DFT results

When Mg$_{2}$Zn$_{4}$SeS$_{4}$Te (P3, no. 143) is calculated with HSE06, the directionally averaged hole effective mass (harmonic mean) is 0.429 m_0, the arithmetic mean of the Voigt and Reuss shear moduli is 25.41 GPa, the VRH Young's modulus is 66.98 GPa, the C$_{11}$ is 99.82 GPa, the C$_{12}$ is 48.64 GPa and the C$_{13}$ is 38.26 GPa.